* LuBi2ScO6 (space group R3): HSE computed E$_{g}$ (direct) 4.35 eV
* sodium copper oxide NaCuO$_{2}$ (space group Cmcm): HSE computed band-gap energy 2.48 eV
* CaLu2Pd3 (space group P4/mmm): r²SCAN volume 20.6 A^3/atom
* Tl$_{2}$(BH$_{4}$)Br (space group R3m): r2SCAN+rVV10 density 5.64 g/cc, E$_{compound}$ − E$_{competing}$ phases 28 meV atom⁻¹, E$_{coh}$ 3.00 eV atom⁻¹